Calculations on solid Si2H6S (SMILES [SiH3]S[SiH3]) (molecular crystal, space group Pbcn, 8 formula units per primitive cell) with rev-vdW-DF2 yield a volumetric mass density of 1.260 g/cm³, a minimum lattice parameter, min(a, b, c) of 7.918 Å, a second-shortest cell length of 8.639 Å and a longest unit-cell edge of 14.529 Å.

With PBEsol, we obtain for RhAl (Pm-3m) (in shear on (112) along [-1-11], other stresses relaxed) a Cauchy shear stress at 38.5% shear strain of 13.1 GPa and a Cauchy shear stress at 42% shear strain of 12.8 GPa.

Calculations on the reaction Ta(CH3O)2(NH3)* → Ta(CH3OH)(CH3O)(NH2)* on N-terminated ε-TaN(10-11) with harmonic transition-state theory on r2SCAN+rVV10//rev-vdW-DF2 (remark: the same calculation in rev-vdW-DF2 missed its lab check on barriers) yield a log₁₀ of the forward rate constant kf (s⁻¹) at 200 °C of 0.1, a log₁₀ of the forward rate constant kf (s⁻¹) at 300 °C of 2.3, a log₁₀ of the forward rate constant kf (s⁻¹) at 400 °C of 3.8 and a log₁₀ of the backward rate constant kb (s⁻¹) at 300 °C of 5.9.

Calculations on the reaction C5H14NSi* + NH3 → SiMe3(NMe2) + NH2* at a full inhibitor layer of (dimethylamino)trimethylsilane (bound by SiMe3(NMe2) → SiC5H14N* + ½ H2; 1.9 per nm²) on pristine Ru(0001) (1.57 nm² surface unit cell) with r2SCAN+rVV10 yield a q_Bader of the reacting C atom at the transition state of -1.18 e and a q_Bader of the reacting H atom at the transition state of 0.40 e.